Compound & Space group & Theory & Remark & Volume [Å³/atom] \\
\hline
K2GeI4 & Fmmm & PBEsol & doubtful: it relaxed to a cell whose proportions differ from the given one's by over 8% & 42 \\